## bare, unpassivated (001) surface of the monoclinic polymorph of HfO2, surface O atom (bonded to 2 Hf; 0.1 Å below the adsorbate-free surface's top heavy atom) beside intact adsorbed SiMe3(NHSiMe3), surface coverage 0.95 nm⁻²
PBEsol ΔSCF on r2SCAN+rVV10 geometries results
remark: its lab check passed, but had no case like this; the surface is metastable, as it has a lower form; at best metastable, as a reacted form is lower; a bond of the surface opens
BE(O 1s) relative to E_vac of the surface prior to adsorption (single-line experimental calibration): 535.08 eV
O 1s core-level shift with respect to the substrate line: -1.11 eV

## α-cristobalite SiO2 (101) with silanol number αOH = 4.9 nm⁻² (single silanols), surface O atom (bonded to Si, and to Sn of the adsorbate; 0.3 Å below the adsorbate-free surface's top heavy atom) beside the adsorbed product of the step O-SnCl* + Sb(SiMe3)3 → O-Sn(Sb(SiMe3)2)* + SiMe3Cl (earlier: SnCl2 binds at O-H and loses Cl as HCl), surface coverage 0.61 nm⁻²
PBEsol ΔSCF on r2SCAN+rVV10 geometries results
remark: its lab check passed, but had no case like this; the product may have lower forms; less sure, as electrons probably drifted into a level that the hole pulls down
BE(O 1s) relative to E_vac of the surface prior to adsorption (single-line experimental calibration): 535.97 eV
O 1s core-level shift with respect to the substrate line: -1.97 eV